BaAu2O2 (I41/amd), neutral Ba interstitial, 30-atom cell by HSE -> largest shift of a host atom 1.350 Å
rhombohedral CoFe6 (#166), neutral interstitial C atom (C_i), simulation box of 28 atoms by GGA-PBEsol -> largest shift of a host atom 0.339 Å
tetragonal Pd2LuSi2 (#139), neutral Pd interstitial (Pd_i), simulation box of 25 atoms by r²SCAN -> largest shift of a host atom 0.483 Å
tetragonal Al5CuNi3Co (#99), neutral Ni on the Cu site (NiCu), simulation box of 40 atoms by r²SCAN -> largest shift of a host atom 0.045 Å
tetragonal Rb2TeO4 (#139), neutral interstitial F atom (F_i), simulation box of 35 atoms by r²SCAN -> largest shift of a host atom 0.083 Å
rhombohedral Cu3Na2FrP2 (#166), neutral P on the Cu site (PCu), simulation box of 32 atoms by r²SCAN -> largest shift of a host atom 0.363 Å
tetragonal Pd14TiMg (#123), neutral interstitial O atom (O_i), simulation box of 32 atoms by r²SCAN -> largest shift of a host atom 0.250 Å
monoclinic PtAg3F7 (#8), neutral interstitial Li atom (Li_i), simulation box of 33 atoms by GGA-PBEsol -> largest shift of a host atom 0.334 Å
monoclinic Al2Ga6N5P3 (#6), neutral missing Ga atom (VGa) (site 4 of 6), simulation box of 32 atoms by r²SCAN -> largest shift of a host atom 0.949 Å
monoclinic HgCa2Br6 (#12), neutral Br interstitial (Br_i), simulation box of 27 atoms by r2SCAN+D3(BJ) -> largest shift of a host atom 1.422 Å
demicheleite-(I) (BiSI) (Pnma), neutral S interstitial, 24-atom cell by r2SCAN+D3(BJ) -> largest shift of a host atom 0.718 Å
trigonal RuPbTeO6 (#149), neutral Pb interstitial (Pb_i), simulation box of 27 atoms by GGA-PBEsol (remark: doubtful: the result may have an error that comes from the set-up or the analysis) -> largest shift of a host atom 2.911 Å
orthorhombic SnHfS2Te2 (#74), neutral Sn on the Hf site (SnHf), simulation box of 24 atoms by GGA-PBEsol -> largest shift of a host atom 0.088 Å
SrAs (Immm), neutral As vacancy, 32-atom cell by r²SCAN -> largest shift of a host atom 0.577 Å
La2PdGe2 (C2/m), neutral H interstitial, 30-atom cell by r²SCAN -> largest shift of a host atom 0.180 Å
BaCaRu2O8 (R-3), neutral H interstitial, 36-atom cell by r²SCAN -> largest shift of a host atom 1.280 Å